Computed values

Calculations on the (0001) surface of Lu (space group P63/mmc) (16.1 Å film) with PBEsol yield an average distance from each atom to its closest neighbor of 3.317 Å, a vertical distance between the film's topmost and bottommost nuclei of 13.32 Å and a shortest nearest-neighbor distance of 3.305 Å.